Calculated properties

Crystal, Symmetry, Case, Method, Remark, Surface energy γ [J/m^2]
Cd₂IrY(010) surface, #63, -, DFT-r2SCAN, -, 1.0
Tm4Rh7Ge6, Im-3m, (211) surface, DFT-r2SCAN, -, 1.7
Cu₁₃Ge₂(310) surface, #12, -, DFT-r2SCAN, -, 1.4
LaPd₃Pt₂(041) surface, #65, -, DFT-r2SCAN, -, 1.5
Au₂Zr(110) surface, #139, -, DFT-r2SCAN, -, 1.2
elpasolite F₆NaRb₂Y(100) surface, -, -, DFT-r2SCAN, -, 0.4
YIn3S6, P21/m, (10-1) surface, r2SCAN+rVV10, -, 0.4
CaN₄Ti₃(110) surface, #221, -, r2SCAN+rVV10, -, 1.1
V3C, Cmcm, (130) surface, DFT-r2SCAN, -, 2.8
CaO₄Y(010) surface, #8, -, DFT-r2SCAN, -, 1.0
Al₂Au₂Th(112) surface, #129, -, DFT-r2SCAN, -, 1.4
N₄O₂Ti₉(112̄3) surface, #165, -, DFT-r2SCAN, -, 2.1
Bi2AsSe, R-3m, (01-18) surface, r2SCAN+rVV10, perhaps lowered by a distortion, 0.3
Sr3CaS4, Cmmm, (010) surface, DFT-r2SCAN, -, 0.5
AsSeY₂(110) surface, #123, -, DFT-r2SCAN, -, 0.7
hafnium pentatelluride(041) surface, #63, -, r2SCAN+rVV10, -, 0.2